Computed values

Within DFT (r2SCAN), an O atom (bonded to 2 In, 1 Ga and 1 Zn; 3.82 Å from the defect) at an O vacancy (charge 0; the missing O was bonded to 3 In and 1 Ga; nearest metals In at 1.5 Å, In at 2.1 Å, In at 2.4 Å, Ga at 2.8 Å and In at 3.7 Å) in amorphous InGaZnO4 cooled from the melt at 270 K/ps (remark: such values missed their lab check; a learned potential made the glass) is found to have a nuclear quadrupole coupling constant C_Q of ¹⁷O of 3.51 MHz and a quadrupole asymmetry parameter η of 0.37.